DFT results

Q: What does r²SCAN give for Rh3GaAs [P4/nmm]?
A: The net spin moment is 0.00 Bohr magnetons per atom.

Q: What does r²SCAN give for KNa3Ba4B24Se4 [C2]?
A: The net spin moment is 0.00 Bohr magnetons per atom.

Q: What does r²SCAN give for CsSc3Th2Se6 [R-3m]?
A: The net spin moment is 0.00 Bohr magnetons per atom.

Task: estimate the r²SCAN result for Lu15RuW8O48 [P2] (remark: the magnetic order is undecided).
Answer: net spin moment 0.07 Bohr magnetons per atom

Task: estimate the HSE result for tin nitride (Sn3N4) [I-43d].
Answer: net spin moment 0.00 Bohr magnetons per atom

Q: What does r²SCAN give for La3Pd2 [R-3]?
A: The net spin moment is 0.00 Bohr magnetons per atom.

Task: estimate the r²SCAN result for Ba2ZnSF4 [Amm2].
Answer: net spin moment 0.00 Bohr magnetons per atom

Task: estimate the r²SCAN result for Nb6AuTe [Cmcm].
Answer: net spin moment 0.00 Bohr magnetons per atom

Task: estimate the r2SCAN+U result for Tm2V2O7 [P21] (remark: 4f moments left out; the magnetic order is undecided).
Answer: net spin moment 0.09 Bohr magnetons per atom

Task: estimate the HSE result for In2GaBAs4 [I-4].
Answer: net spin moment 0.00 Bohr magnetons per atom

Task: estimate the r²SCAN result for K2PaTaO6 [Fm-3m].
Answer: net spin moment 0.00 Bohr magnetons per atom

Task: estimate the r2SCAN+rVV10 result for Ge2Si [P42/ncm].
Answer: net spin moment 0.00 Bohr magnetons per atom

Q: What does HSE give for ScWN3 [R3c]?
A: The net spin moment is 0.00 Bohr magnetons per atom.

Q: What does r²SCAN give for CrW2N3 [Cmcm] (remark: the magnetic order is undecided)?
A: The net spin moment is 0.00 Bohr magnetons per atom.

Q: What does r²SCAN give for Zr2Si3 [Pmma]?
A: The net spin moment is 0.00 Bohr magnetons per atom.

Q: What does r²SCAN give for Pb2HfO6 [P42/mnm]?
A: The net spin moment is 0.00 Bohr magnetons per atom.

Task: estimate the HSE result for CeMn2Hf2O8 [C2/m].
Answer: net spin moment 0.00 Bohr magnetons per atom

Task: estimate the r²SCAN result for Sr5Rh2Bi [I4/mcm].
Answer: net spin moment 0.00 Bohr magnetons per atom

Q: What does HSE give for CsAgGeF6 [F-43m]?
A: The net spin moment is 0.00 Bohr magnetons per atom.

Task: estimate the r²SCAN result for TiRuCl7 [Pnn2] (remark: the magnetic order is undecided).
Answer: net spin moment 0.11 Bohr magnetons per atom

Task: estimate the r²SCAN result for Ir8ZnAl7 [Pm-3m].
Answer: net spin moment 0.00 Bohr magnetons per atom

Task: estimate the r²SCAN result for Zn6CF16 [I-43m].
Answer: net spin moment 0.00 Bohr magnetons per atom

Q: What does r2SCANh give for Li12Ge2S5 [R-3m]?
A: The net spin moment is 0.00 Bohr magnetons per atom.

Task: estimate the r²SCAN result for BaNi3As2 [C2/m].
Answer: net spin moment 0.00 Bohr magnetons per atom